At the PBE level, the NiPtSi₂Ti₂(010) surface (#11) (5.6 Å film) (remark: doubtful: it includes the strain energy of another functional's geometry) shows a surface energy of 2.35 J/m². At the PBE level, the (010) surface of Li3Al2GaO6 (C2/m) (12.8 Å film) (remark: doubtful: it includes the strain energy of another functional's geometry) shows a surface energy of 1.90 J/m². According to PBE, the FeNi(100) surface (#12) (4.1 Å film) has a surface energy of 1.98 J/m². According to PBEsol, the As₂In₃P(110) surface (#20) (17.1 Å film) has a surface energy of 0.80 J/m². At the LDA level, the AsCoMn(100) surface (#25) (5.3 Å film) (remark: doubtful: it includes the strain energy of another functional's geometry) shows a surface energy of 2.03 J/m². According to PBE, the (11-20) surface of wurtzite CdS (P63mc) (6.3 Å film) has a surface energy of 0.35 J/m². According to PBEsol, the (10-10) surface of InAlO3 (P63/mmc) (11.3 Å film) has a surface energy of 1.12 J/m². At the r2SCAN level, the (110) surface of CoNiCu (Imm2) (10.1 Å film) (remark: doubtful: it includes the strain energy of another functional's geometry) shows a surface energy of 1.84 J/m². At the optB86b-vdW level, the (0001) surface of α-Ga2O3 (R-3c) (6.7 Å film) (remark: doubtful: it includes the strain energy of another functional's geometry) shows a surface energy of 1.28 J/m². According to CHGNet 0.3.0 (machine-learned potential), the GeSSnTe(112̄0) surface (#160) (6.2 Å film) has a surface energy of 0.08 J/m². According to PBEsol, the NZr₂(100) surface (#136) (5.4 Å film) has a surface energy of 2.48 J/m². According to PBE, the hcp Mg(0001) surface (5.2 Å film) (remark: doubtful: it includes the strain energy of another functional's geometry) has a surface energy of 0.60 J/m². In the lab, Mg (P63/mmc) shows a mean surface energy of 0.79 J/m².